r2SCAN run on amorphous In-Ga-Zn-O (In:Ga:Zn = 3:1:2), In atom (neighbours O at 2.11, 2.13, 2.30, 2.32 and 2.33 Å; H at 1.82 Å; nearest metal Zn at 3.03 Å; 1.82 Å from the defect) at an O vacancy holding two H (charge 0; as two H on metals; the missing O was bonded to 4 In; nearest metals In at 1.9 Å, In at 2.2 Å, In at 2.4 Å, In at 2.4 Å and Ga at 3.4 Å) (remark: such values missed their lab check, which had only other elements; a learned potential made the glass; the sign means little, as η is near 1) finished: ¹¹⁵In C_Q = 283 MHz, EFG asymmetry parameter η = 0.91
HSE06 on r²SCAN geometries run on amorphous In-Ga oxide (In:Ga = 1:1), In atom (bonded to 5 O; to 6 O without the defect; 2.55 Å from the defect) at an O vacancy (charge 0; the missing O was bonded to 4 In; nearest metals In at 1.7 Å, In at 2.1 Å, In at 2.5 Å, In at 2.6 Å and Ga at 3.8 Å) (remark: such values missed their lab check, which had only other elements; a learned potential made the glass; includes a lasting rearrangement of the glass) finished: ¹¹⁵In C_Q = 312 MHz
HSE06 on r²SCAN geometries run on low-density non-crystalline InGaZnO₄ (mass density 5.24 g/cm³), In atom (bonded to 5 O; to 6 O without the defect; 3.37 Å from the defect) at an O vacancy holding one H (charge -1; as H on metal; the missing O was bonded to 2 In and 1 Ga; nearest metals In at 1.6 Å, In at 2.0 Å, In at 2.9 Å, In at 3.5 Å and Ga at 3.5 Å) (remark: such values missed their lab check, which had only other elements; a learned potential made the glass; metals trap two of the electrons, and in HSE06 such forms are almost never as stable as charge +1) finished: ¹¹⁵In C_Q = 298 MHz
HSE06 on r²SCAN geometries run on amorphous In-Ga-O with In:Ga = 3:1, In atom (bonded to 6 O; 3.07 Å from the defect) at an O vacancy (charge +2; the missing O was bonded to 4 In; nearest metals In at 2.4 Å, In at 2.5 Å, In at 2.6 Å, In at 3.1 Å and In at 3.2 Å) (remark: such values missed their lab check, which had only other elements; a learned potential made the glass; includes a lasting rearrangement of the glass) finished: ¹¹⁵In C_Q = 338 MHz
HSE06 on r²SCAN geometries run on amorphous In-Ga-Zn-O (In:Ga:Zn = 1:3:2), In atom (neighbours O at 1.96, 2.08, 2.10 and 2.14 Å; nearest metal Ga at 3.14 Å; 2.45 Å from the defect) at an O vacancy (charge +2; the missing O was bonded to 1 In, 1 Ga and 2 Zn; nearest metals In at 2.4 Å, Zn at 2.5 Å, Zn at 2.8 Å, Ga at 3.0 Å and Ga at 3.3 Å) (remark: such values missed their lab check, which had only other elements; a learned potential made the glass) finished: ¹¹⁵In C_Q = -316 MHz, EFG asymmetry parameter η = 0.46
r2SCAN run on amorphous In-Ga-Zn-O (In:Ga:Zn = 2:1:1), In atom (bonded to 6 O; 3.97 Å from the defect) at an O vacancy (charge +2; the missing O was bonded to 3 In and 1 Zn; nearest metals In at 2.2 Å, In at 2.6 Å, Zn at 2.7 Å, In at 2.7 Å and In at 3.3 Å) (remark: such values missed their lab check, which had only other elements; a learned potential made the glass; includes a lasting rearrangement of the glass) finished: ¹¹⁵In C_Q = -278 MHz, EFG asymmetry parameter η = 0.09
HSE06 on r²SCAN geometries run on amorphous In-Zn-O with In:Zn = 2:1, In atom (bonded to 5 O; to 6 O without the defect; 2.18 Å from the defect) at an O vacancy (charge +2; the missing O was bonded to 3 In and 1 Zn; nearest metals In at 2.1 Å, In at 2.2 Å, Zn at 2.3 Å, In at 2.7 Å and Zn at 3.2 Å) (remark: such values missed their lab check, which had only other elements; a learned potential made the glass; includes a lasting rearrangement of the glass) finished: ¹¹⁵In C_Q = 253 MHz
r2SCAN run on amorphous In-Ga-Zn-O (In:Ga:Zn = 10:1:1), In atom (bonded to 6 O; to 5 O without the defect; 3.97 Å from the defect) at interstitial H (charge -1; as a hydroxyl; nearest metals In at 2.4 Å, In at 2.5 Å, In at 2.6 Å, In at 2.7 Å and In at 2.9 Å) (remark: such values missed their lab check, which had only other elements; a learned potential made the glass; the structure isn't a minimum in HSE06; it may ionize in a larger cell; metals trap two of the electrons, and in HSE06 such forms are almost never as stable as charge +1; includes a lasting rearrangement of the glass) finished: ¹¹⁵In C_Q = 125 MHz, EFG asymmetry parameter η = 0.57